Simulation summary

r2SCAN run on PdSi0.25Sn0.75 (No. 62), random mixed crystal finished: mean Pd–Si NN distance = 2.56 Å, mean Pd–Sn NN distance = 2.73 Å
r2SCAN+U run on CaV0.5Al1.5O4 (Pnma), random alloy finished: mean V–O NN distance = 2.02 Å, mean Al–O NN distance = 1.95 Å
r2SCAN run on Zr5Ge0.75Ir2.25 (P63/mcm), random alloy finished: mean Zr–Ge NN distance = 2.91 Å, mean Zr–Ir NN distance = 2.88 Å, ⟨dNN(Ge–Ge)⟩ = 3.39 Å, mean Ge–Ir NN distance = 3.42 Å, ⟨dNN(Ir–Ir)⟩ = 3.19 Å
r2SCAN run on La1.25Lu0.75O3 (No. 206), random mixed crystal finished: mean La–O NN distance = 2.43 Å, mean Lu–O NN distance = 2.27 Å
r2SCAN run on Ba4Nb1.5Ta0.5O9 (No. 176), random mixed crystal finished: mean Nb–O NN distance = 2.03 Å, mean Ta–O NN distance = 2.02 Å
r2SCAN run on Lu1.5Ho0.5Ge2O7 (P41212), random alloy finished: mean Lu–O NN distance = 2.29 Å, mean Ho–O NN distance = 2.31 Å
r2SCAN run on SrW0.65Mo0.35O4 (I41/a), random alloy finished: mean W–O NN distance = 1.79 Å, mean Mo–O NN distance = 1.77 Å
r2SCAN run on Cu2Hg0.25Fe0.75GeS4 (No. 121), random mixed crystal finished: mean Hg–S NN distance = 2.55 Å, mean Fe–S NN distance = 2.33 Å